## adsorbed Al(CH$_{3}$)I$_{2}$ → adsorbed Al(CH$_{3}$)I + adsorbed I on η2-CuAl(001) with Al/Cu termination, lattice axes labelled so that b < c < a
rev-vdW-DF2 results
remark: the saddle has no imaginary mode on a rigid slab
Al-I distance in the transition state (breaking bond): 4.34 Å
net Bader charge on the adsorbate in the transition state: -0.54 e
zero-point correction to the forward barrier: -0.01 eV

## beta-Si3N4 (space group P63/m), Nb on Si's site, charge 0, spin 1/2, about Cs symmetry
r²SCAN on HSE06 geometries results
net spin on all the N atoms: 0.20 electrons
net spin on all the Nb atoms: 0.69 electrons
net spin on all the Si atoms: 0.10 electrons

## transition state for the insertion reaction Pt(CH$_{3}$)$_{2}$(CO)$_{2}$ + SiCl$_{2}$ → Pt(SiCl$_{2}$CH$_{3}$)(CH$_{3}$)(CO)$_{2}$ in the gas phase, on the singlet surface
ωB97X-D3(BJ) results
magnitude of the imaginary frequency: 301 cm-1
total Hirshfeld charge on the first reactant's atoms: 0.09 e

## aqueous reaction of H$_{3}$PO$_{4}$ with TiF$_{3}$-NHTi(OH)$_{3}$ (a model cluster for the oxidised surface of titanium nitride) that breaks the Ti–N bond, extra explicit waters: 3, etchant: 1 M, path: new group binds to the metal first
r²SCAN-D4/SMD//B3LYP-D4 results
remark: this method missed its lab check; rough, as its top isn't a saddle; the metal has fewer neighbors than in many solids, so may react far more easily than its film; the metal may hold too few waters; ωB97M-V's barriers on metals are below measured ones; forms with a further bridge, which can be much lower, were left out
Gibbs energy barrier at 25 °C (largest rise from the reactants or any minimum reached first): 30.9 kJ/mol
log10 of the Eyring rate per bond in s⁻¹ (25 °C, 1 mol/L of etchant): 7.4

## Ge-H bond cleavage of cluster GeH$_{2}$(GeH$_{3}$)-H (Ge model) by OH⁻(aq) with N(CH$_{3}$)$_{4}$⁺(aq), direct mechanism with no adduct intermediate, 3 additional explicit waters, preformed etchant complex at 1 mol/L
ωB97M-V/SMD//B3LYP-D4 results
remark: this method missed its lab check; rough, as its top isn't a saddle; ωB97M-V's barriers for Ge and SiGe are far above those from measured etch rates
gas-phase electronic part of the Gibbs energy barrier at 25 °C: 89.7 kJ/mol
continuum solvation part of the Gibbs energy barrier at 25 °C: -17.0 kJ/mol
zero-point part of the Gibbs energy barrier at 25 °C: -5.5 kJ/mol
thermal enthalpy part of the Gibbs energy barrier at 25 °C: 4.7 kJ/mol
entropic (-TΔS) part of the Gibbs energy barrier at 25 °C: 39.1 kJ/mol

## SiF$_{3}$ adsorbed on Si-terminated IrSi(011) (axes b < a < c) carrying 15.3 preadsorbed Si per nm², supercell area of 1.57 nm²
r²SCAN+rVV10//rev-vdW-DF2 results
remark: the same calculation in rev-vdW-DF2 missed its lab check on clean surfaces; the surface itself rearranges; the layer is metastable
formation energy (against HF(g), SiH4(g) and H2(g)): -5.15 eV
change in adsorption energy from the clean surface (positive if weaker): 0.41 eV

## AlCTi$_{2}$ (space group P6$_{3}$/mmc), He trapped at a vacancy of Ti, He next to 3 Ti, one Al atom moved from its own site to a site of Ti, including the vacancy's formation, He taken from He gas, removed Ti referred to the pure element
r2SCAN results
remark: not checked against measurements
solution energy (without zero-point energy): 5.14 eV
solution energy (with zero-point energy): 5.20 eV

## α-cristobalite SiO2(101) with 4.9 single silanols per nm², C atom (in C8H19HfN2O2; bonded to 2 O and C) of the adsorbed product of the step O-Hf(NEtMe)3* + AcOH → O-Hf(NEtMe)2(OAc)* + HNEtMe (earlier: Hf(NEtMe)4 binds at O-H and loses NEtMe as HNEtMe), coverage 0.61 per nm²
r²SCAN on r²SCAN+rVV10 geometries results
remark: the product may have lower forms
Bader charge of C (ground state): 1.60 e

## bare Al(111), band of the antisymmetric C-H stretch of CH2 bonded to C and Ru (2 modes per cell) at the reacting site after the step Ru(dmbd)(CO)3 → Ru(dmbd)(CO)2* + CO* (dmbd = 2,3-dimethylbutadiene), 1.1 nm² cell
rev-vdW-DF2 results
remark: the product may have lower forms
mean length of the stretching bonds: 1.094 Å

## SiH$_{2}$Cl$_{2}$* → SiHCl$_{2}$* + H* step on Si-terminated Mo$_{3}$Si(110) at a CO precoverage of 3.0 nm⁻², supercell area of 1.35 nm²
optB88-vdW//rev-vdW-DF2 results
remark: not checked against measurements; an adsorbed state may be short-lived; it may split as it lands
reaction energy (each species adsorbed separately): 0.14 eV

## cubic GaP, gallium self-interstitial (Ga$_\text{i}$), total magnetization (μB): 1 for q = 0, 0 for q = -1
r2SCAN results
remark: one charge is never the lowest (negative U)
mass-weighted displacement ΔQ between the charge states (0/-1): 3.42 amu^½ Å
largest displacement of an atom between the charge states (0/-1): 0.33 Å

## m-ZrO$_{2}$($\bar{1}$11), clean surface, ligand transfer O* + SiF4 → O-SiF3* + F*, which hands F to a top Zr atom (originally bonded to 6 O), 1.33 nm² supercell
ωB97M-V//r²SCAN+rVV10 results
remark: not checked against measurements; a higher saddle may lie on the way; the saddle covers only a later part of the step
activation barrier (from the adsorbed state): 0.12 eV
transition-state energy (relative to the separated reactants): -1.96 eV

## dissociation of adsorbed cyclo[C(CH$_{2}$CH$_{3}$)(SiH$_{3}$)CHCHCHCH] into adsorbed EtCp and SiH$_{3}$ on the Co/Si-terminated (110) surface of CoSi$_{2}$
harmonic transition-state theory on RPBE//rev-vdW-DF2 results
remark: a lower path, on which other bonds change too, may exist; it probably has a faster way to split
log10 of the forward rate constant in s⁻¹ (200 °C): -11.6
log10 of the forward rate constant in s⁻¹ (300 °C): -7.2
log10 of the forward rate constant in s⁻¹ (400 °C): -4.1
log10 of the backward rate constant in s⁻¹ (300 °C, per site at unit coverages): -12.9
log10 of the reaction probability per collision from the gas (300 °C): -24.7

## pre-reaction complex of the gas-phase ligand exchange TaH$_{3}$F$_{2}$ + AlH$_{3}$ → TaH$_{4}$F + AlH$_{2}$F, total electron spin 0
r²SCAN-D4//ωB97X-D3(BJ) results
remark: not checked against measurements
enthalpy at 298 K relative to the separated reactants: -139.8 kJ/mol

## 4H-CSi, boron replacing carbon neighboring fluorine in an interstitial position (B$_\text{C}$–F$_\text{i}$), 4H polytype, charge -1, spin 1/2, on the quasi-cubic site of C, about Cs symmetry, nucleus: Si with 3 C at 1.88 to 1.90 Å and 1 B at 1.91 Å, 1.91 Å from the atom with the most spin
HSE06 results
remark: this charge is never the stable one; the isotropic part lacks core polarization
isotropic ²⁹Si hyperfine coupling a: -30.8 MHz
axial ²⁹Si hyperfine coupling b (A∥ = a + 2b): -10.7 MHz

## antipolar o-ZrO$_{2}$ (Pbca) with 6.25% of cation sites occupied by Sc and 3.12% by Mo, fully relaxed, single Zr$_{29}$Sc$_{2}$MoO$_{64}$ SQS
r2SCAN results
remark: not checked against measurements
shortest edge of the pseudocubic cell: 5.034 Å
middle edge of the pseudocubic cell: 5.090 Å
longest edge of the pseudocubic cell: 5.258 Å

## Pt (space group Fm$\bar{3}$m), free-standing 0.23 nm thick (111) film, 1 monolayer, 300 K, transport along [1$\bar{2}$1]
PBEsol + non-self-consistent spin-orbit coupling results
remark: not checked against measurements
ballistic conductance per width (Fermi level shifted by -0.1 eV): 4.57 G₀/nm

## unsupported 6-cation-layer ZrO$_{2}$ ($\bar{1}$11) slab cleaved from the monoclinic P21/c phase, clean, co-doped with 1 Nb_Zr + 1 N_O per 44 Å² cell in the outermost cation layer
r²SCAN+rVV10 results
remark: not checked against measurements
solution energy (taking up monoclinic NbON and giving off monoclinic ZrO2): 0.109 eV per Nb
change on doping in the vacuum-level step (face near the dopants minus far face): -0.15 eV

## monoclinic HfO$_{2}$ (space group P2$_{1}$/c), strontium replacing hafnium neighboring tungsten replacing hafnium (SrHf–WHf), charge -1, spin 1/2, about C1 symmetry, nucleus: Hf with 7 O at 2.03 to 2.24 Å, 3.55 Å from the atom with the most spin
HSE06 results
remark: hardly checked against measurements for such a metal; the isotropic part lacks core polarization
principal ¹⁷⁷Hf hyperfine value (smallest in size): 5.54 MHz
principal ¹⁷⁷Hf hyperfine value (middle in size): 5.84 MHz
principal ¹⁷⁷Hf hyperfine value (largest in size): 6.87 MHz

## hexagonal La$_{2}$O$_{3}$ (space group P$\bar{3}$m1), aluminum replacing lanthanum neighboring strontium replacing lanthanum (AlLa–SrLa), charge -1, atom: Al with 4 O at 1.79 to 1.81 Å, part of the defect
PBEsol ΔSCF on r²SCAN geometries results
remark: such values missed their lab check, which had only other elements
core-level Al 2p binding-energy shift (relative to Al on La's site at charge 0): -0.16 eV

## AlH(CH$_{3}$)$_{2}$Cl(a) → Al(CH$_{3}$)$_{2}$Cl(a) + H(a) on the Al-terminated (10$\bar{1}$1) face of Ni$_{2}$Al$_{3}$
RPBE//rev-vdW-DF2 results
activation barrier from the adsorbed reactant: 0.42 eV

## Si-Si bond cleavage in SiF$_{3}$-SiH$_{2}$SiH$_{3}$ (a cluster model of silicon) by HF$_{2}$⁻ in aqueous solution, 3 additional explicit water molecules, 1 M etchant, associative mechanism
PBE0-D3(BJ)/SMD//B3LYP-D4 results
remark: this method missed its lab check; no saddle was found, so a constrained structure stands in for it
Gibbs energy of the first transition state relative to the separated reactants (Si-F forms, 25 °C): 32.5 kJ/mol

## hafnon (HfO$_{4}$Si), silicon antisite on the hafnium site neighboring a silicon antisite on the hafnium site (SiHf–SiHf), charge -1, spin 1/2, about C1 symmetry, nucleus: O with 2 Si at 1.66 to 1.67 Å and 1 Hf at 2.31 Å, 1.67 Å from the atom with the most spin
r²SCAN on HSE06 geometries results
remark: this charge is never the stable one; in a test radical the isotropic part was over 25% off the all-electron value
isotropic ¹⁷O hyperfine coupling a: -38.5 MHz
axial ¹⁷O hyperfine coupling b (A∥ = a + 2b): -6.34 MHz

## PbSe (space group Fm-3m), (110) surface, 17.5 Å slab, with a stepped cut in a cell of 6.18 × 8.74 Å, for the Pb atom 2.00 Å below the outermost atom
r2SCAN results
Bader charge: 0.92 e
shortest Pb-Se distance: 2.862 Å